DFT results

| formula | symmetry | case | theory | remark | ⁹⁵Mo quadrupolar coupling constant CQ [MHz] |
|---|---|---|---|---|---|
| bixbyite In2O3 | Ia-3 | In-site Mo (MoIn), charge +1, spin 1, on the In site with 6 O at a mean 2.19 Å, about C2 symmetry, nucleus: Mo with 6 O at 2.01 to 2.16 Å, part of the defect and with the most spin | DD-PBE0 on HSE06 geometries | not checked against measurements | 7.51 |